Calculations on the (110) facet of Mo3Ta5 (space group P4/mmm, No. 123) (4.5 Å film) with EAM (force field) yield a surface energy of 2.07 J/m².

Calculations on MoZrHfSi2 (space group Cmmm, No. 65) with WC yield a density of states within about 0.4 eV of the Fermi level of 0.392 states/eV per atom.

With r²SCAN, we obtain for the (10-10) facet of Al4YMg (space group P-3m1, No. 164) (4.8 Å film) a mean distance to the nearest neighbour of 2.835 Å, a distance between the film's outermost nuclei of 3.398 Å and a shortest distance between two atoms of 2.672 Å.

Calculations on the (10-10) facet of Ga2CuTi6 (space group P-62m, No. 189) (6.3 Å film) with r²SCAN yield a density of states within about 0.2 eV of the Fermi level of 1.315 states/eV per atom.